{"compound": "Sc2SiS", "space_group": "Cmcm", "method": "r2SCAN", "formation energy [eV/atom]": -1.50}
{"compound": "half-Heusler TiRhSn", "method": "r2SCAN", "formation energy [eV/atom]": -0.63}
{"compound": "rhombohedral AcMg₃Sb₃", "space_group": "R3̄", "method": "r2SCAN+rVV10", "density [g/cm³]": 4.90, "energy above competing phases [meV/atom]": -5, "cohesive energy [eV/atom]": 3.31}
{"compound": "monoclinic Y₂Cu₃O₆", "space_group": "C2/m", "method": "a learned potential, on slabs that it relaxed and DFT didn't", "mean surface energy of the equilibrium shape, from slabs that a learned potential relaxed and DFT didn't [J/m²]": 0.83, "share of the equilibrium shape on its main form of face, from slabs that a learned potential relaxed and DFT didn't [%]": 57, "flatness of the equilibrium shape, from slabs that a learned potential relaxed and DFT didn't": 2.81, "elongation of the equilibrium shape, from slabs that a learned potential relaxed and DFT didn't": 1.01, "sphericity of the equilibrium shape, from slabs that a learned potential relaxed and DFT didn't": 0.77}
{"compound": "trigonal CoNiGaGe₂", "space_group": "P3m1", "method": "PBEsol", "density [g/cm³]": 8.11, "energy above competing phases [meV/atom]": 66, "states at Fermi level [per eV per atom]": 0.37}
{"compound": "rhombohedral Ba₂Cu₃Ag₁₄(123̄2) surface", "space_group": "R3̄m", "method": "r2SCAN", "surface energy [J/m2]": 0.88}
{"compound": "monoclinic ScSbO₄", "space_group": "P2/c", "method": "r2SCAN+rVV10, averaged at 300 K", "mean hole mass [mₑ]": 2.95}
{"compound": "tetragonal AcNbO₄", "space_group": "I4₁/a", "system": "Zr_Nb", "method": "r2SCAN, against HSE06's band edges", "defect's acceptor level, above the valence-band top [eV]": 1.34, "defect's deepest level, from the nearer band edge [eV]": 1.34}
{"compound": "tetragonal MoCuSi", "space_group": "P4/nmm", "method": "r2SCAN", "density [g/cm³]": 7.91, "cohesive energy [eV/atom]": 4.91, "states at Fermi level [per eV per atom]": 0.509}
{"compound": "La4Ni3", "space_group": "I-43d", "system": "face: (1 0 0)", "method": "a learned potential, on slabs that it relaxed and DFT didn't", "mean surface energy of the equilibrium shape, from slabs that a learned potential relaxed and DFT didn't [J/m²]": 1.05, "share of the equilibrium shape on its main form of face, from slabs that a learned potential relaxed and DFT didn't [%]": 34, "flatness of the equilibrium shape, from slabs that a learned potential relaxed and DFT didn't": 1, "elongation of the equilibrium shape, from slabs that a learned potential relaxed and DFT didn't": 1, "sphericity of the equilibrium shape, from slabs that a learned potential relaxed and DFT didn't": 0.99, "share of the equilibrium shape on {100}, from slabs that a learned potential relaxed and DFT didn't [%]": 4}
{"compound": "rhombohedral Zr₈O₃N₆", "space_group": "R3̄m", "method": "r2SCAN", "shear modulus [GPa]": 97, "Young's modulus [GPa]": 235}
{"compound": "cubic Cu₃P (copper(I) phosphide)", "space_group": "I4̄3d", "system": "(100) slab", "method": "RPBE", "remark": "on (100), nearest to Cu", "barrier to splitting gaseous O2 in RPBE [eV]": 0.01}
{"compound": "tetragonal CsTa₁₄W₂₀Sb₄", "space_group": "P4/mmm", "method": "r2SCAN", "flatness of the equilibrium shape": 8.57}
{"compound": "trigonal Li₃AlB₆C₆", "space_group": "P3̄1m", "method": "r2SCAN+rVV10", "density [g/cm³]": 2.37, "energy above competing phases [meV/atom]": 41, "cohesive energy [eV/atom]": 6.06}
{"compound": "orthorhombic Ca₇AgCu₆O₁₂Cl₄", "space_group": "Amm2", "method": "r2SCAN+rVV10", "formation energy [eV/atom]": -2.00}
{"compound": "monoclinic NaPd₃P₆", "space_group": "C2/c", "method": "PBEsol", "volume [Å³/atom]": 16.7}
{"compound": "cubic CuTi₁₅C₆N₁₀", "space_group": "Im3̄m", "system": "treated as non-magnetic", "method": "r2SCAN", "formation energy [eV/atom]": -1.45}
{"compound": "tetragonal HfTa₂C₃", "space_group": "P4/nmm", "method": "r2SCAN", "bulk modulus [GPa]": 305}
{"compound": "Hg2Cd5Zn2Te3Se6", "space_group": "P1", "method": "r2SCAN+rVV10", "net magnetic moment [μB/atom]": 0.00}
{"compound": "orthorhombic SrAl₂C₂", "space_group": "Amm2", "method": "r2SCAN", "net magnetic moment [μB/atom]": 0.00}
{"compound": "trigonal HgW₂Se₂S₂", "space_group": "P3̄m1", "method": "r2SCAN", "volume [Å³/atom]": 21.5}
{"compound": "rhombohedral ThNH", "space_group": "R3̄m", "system": "Vac_N⁰, N-rich", "method": "r2SCANh", "formation energy [eV]": 4.31}
{"compound": "tetragonal TbRu₂P₂", "space_group": "I4/mmm", "method": "r2SCAN", "formation energy [eV/atom]": -1.15}
{"compound": "tetragonal Sc₂Ru₃RhAl₄", "space_group": "P4mm", "method": "r2SCAN", "formation energy [eV/atom]": -0.80}
{"compound": "hexagonal CrHf₂N₄", "space_group": "P6₃/mmc", "method": "r2SCAN", "formation energy [eV/atom]": -1.38}
{"compound": "La5Nd3O12", "space_group": "P3m1", "system": "(11-20) surface", "method": "r2SCAN", "surface energy [J/m2]": 1.31}
{"compound": "Cu4ZnAl", "space_group": "Amm2", "method": "r2SCAN", "formation energy [eV/atom]": -0.15}
{"compound": "cubic Y₃Sb₅O₁₂", "space_group": "I4̄3m", "system": "N_O", "method": "r2SCAN, against HSE06's band edges", "defect's acceptor level, above the valence-band top [eV]": 1.16, "depth of N's deepest level [eV]": 1.16}
{"compound": "ThNiCu", "space_group": "Pnma", "method": "PBEsol", "net magnetic moment [μB/atom]": 0.00}
{"compound": "AgAlSiO4", "space_group": "R3c", "method": "HSE06", "net magnetic moment [μB/atom]": 0.00}
{"compound": "GeV2O7", "space_group": "C2/m", "method": "HSE06", "theoretical band gap [eV]": 1.49}
{"compound": "monoclinic Hg₂Ti₃Ta₂O₁₃", "space_group": "C2/c", "method": "r2SCAN+U", "remark": "the crystal is unstable", "energy to give off O2 [eV per molecule]": 1.39}